Simulation summary

compound & space group & theory & result \\
\hline
CoIr2Ge4 & No. 12 & DFT-r2SCAN & magnetic moment 0.1 μB/atom \\
Cs2ZrClBr5 & No. 107 & DFT-PBEsol & E_f -1.9 eV/atom \\